- Zn2TiSb in I-4m2, No. 119: OFR2 electronic density of states near the Fermi level (within about 0.2 eV) 0.494 states/eV per atom, Fermi-surface average of vF 3.916 10⁵ m/s
- MoCuNi2 in Pmm2: revTPSS electronic density of states near the Fermi level (within about 0.2 eV) 1.006 states/eV per atom, Fermi-surface average of vF 2.686 10⁵ m/s
- ZnRh2Ba in R-3m, No. 166: DFT-r2SCAN electronic density of states near the Fermi level (within about 0.2 eV) 0.590 states/eV per atom, Fermi-surface average of vF 2.499 10⁵ m/s, intraband plasma frequency ωp (isotropic average) 2.238 eV, ab-plane unscreened plasma frequency 2.607 eV, mean ρ0 × λ over crystal directions 29.68 10⁻¹⁶ Ω m², basal-plane ρλ 20.80 10⁻¹⁶ Ω m²
- ordered W0.5Mo0.5 in P2_1/m, No. 11: TPSS electronic density of states near the Fermi level (within about 0.2 eV) 0.530 states/eV per atom, Fermi-surface average of vF 7.244 10⁵ m/s
- AgPdO2 in Pmmm, No. 47, biaxially strained by +2% in the (001) plane, cell otherwise fixed: BEEF-vdW electronic density of states near the Fermi level (within about 0.2 eV) 0.497 states/eV per atom, Fermi-surface average of vF 2.944 10⁵ m/s, strain energy Es 6.854 meV atom⁻¹, average in-plane normal stress (+ tensile, − compressive) 3.878 GPa
- BiIn2Au2Sb in P-4m2, No. 115: DFT-r2SCAN electronic density of states near the Fermi level (within about 0.2 eV) 0.341 states/eV per atom
- V4NbZr in F-43m, No. 216: MS2 electronic density of states near the Fermi level (within about 0.2 eV) 1.752 states/eV per atom
- CoNb2 in I4/mcm, No. 140, -1.5% equibiaxial strain in (110): DFT-r2SCAN electronic density of states near the Fermi level (within about 0.2 eV) 0.859 states/eV per atom, strain energy Es 5.167 meV atom⁻¹, average in-plane normal stress (+ tensile, − compressive) -3.795 GPa
- Lu2Mn3NiSn4 in C222: v2-sregTM electronic density of states near the Fermi level (within about 0.2 eV) 0.733 states/eV per atom, near-EF spin polarization -21.17 %, maximum local spin moment 3.166 μB
- ordered Hf0.5Zr0.5C in P4/mmm, No. 123: DFT-r2SCAN electronic density of states near the Fermi level (within about 0.2 eV) 0.117 states/eV per atom
- InNiTi in P6_3/mmc, No. 194, keeping the TiPtIn lattice: DFT-r2SCAN electronic density of states near the Fermi level (within about 0.2 eV) 0.732 states/eV per atom, near-EF spin polarization 28.16 %, maximum local spin moment 0.699 μB, intraband plasma frequency ωp (isotropic average) 3.651 eV, ab-plane unscreened plasma frequency 2.680 eV, Drude plasma energy ħω_p along the c axis 5.061 eV
- HfIr2Ga in I4/mmm, -2.4% biaxial strain in the (001) plane, other dimensions held: DFT (LDA) electronic density of states near the Fermi level (within about 0.2 eV) 0.246 states/eV per atom, Fermi-surface average of vF 8.632 10⁵ m/s, strain energy Es 32.84 meV atom⁻¹, average in-plane normal stress (+ tensile, − compressive) -14.94 GPa
- Mn2InB2 in Cmmm: AM05 electronic density of states near the Fermi level (within about 0.2 eV) 0.750 states/eV per atom
- WHf2B2 in P4/mbm, No. 127, keeping the Ta2WB2 lattice: DFT-PBEsol electronic density of states near the Fermi level (within about 0.2 eV) 0.417 states/eV per atom
- Ir2SrAs2 in I4/mmm, No. 139: vdW-DF3-opt2 electronic density of states near the Fermi level (within about 0.2 eV) 0.432 states/eV per atom
- RuAl7 in P2/m: WC electronic density of states near the Fermi level (within about 0.2 eV) 0.387 states/eV per atom
- IrBaGe in P4/nmm, No. 129: WC electronic density of states near the Fermi level (within about 0.2 eV) 0.754 states/eV per atom
- TiMoAu in P4/nmm: DFT-r2SCAN electronic density of states near the Fermi level (within about 0.2 eV) 0.484 states/eV per atom, intraband plasma frequency ωp (isotropic average) 4.187 eV, ab-plane unscreened plasma frequency 4.428 eV, Drude plasma energy ħω_p along the c axis 3.657 eV, mean ρ0 × λ over crystal directions 13.86 10⁻¹⁶ Ω m², basal-plane ρλ 12.79 10⁻¹⁶ Ω m²
- lanthanum digermanide (LaGe2) in I4_1/amd, No. 141, keeping the LaSi2 lattice: DFT-PBEsol electronic density of states near the Fermi level (within about 0.2 eV) 0.472 states/eV per atom
- ZnCaSi3 in I4mm, No. 107: WC electronic density of states near the Fermi level (within about 0.2 eV) 0.285 states/eV per atom
- GaIn2N2As in P3m1, No. 156, sheared by +1.5% between the [1-100] and [11-20] axes: SCAN electronic density of states near the Fermi level (within about 0.2 eV) 0.081 states/eV per atom
- HfAu2 in P6/mmm: HISS electronic density of states near the Fermi level (within about 0.2 eV) 0.361 states/eV per atom, Fermi-surface average of vF 7.805 10⁵ m/s
- Pd5In in P-62m, on the lattice of Ag5In: vdW-DF3-opt1 electronic density of states near the Fermi level (within about 0.2 eV) 0.989 states/eV per atom
- GaAgV2 in P4/mmm, No. 123: DFT-PBEsol electronic density of states near the Fermi level (within about 0.2 eV) 0.951 states/eV per atom, Fermi-surface average of vF 3.079 10⁵ m/s, G_VRH 49.52 GPa, VRH Young's modulus 135.3 GPa, c11 194.3 GPa, c12 181.4 GPa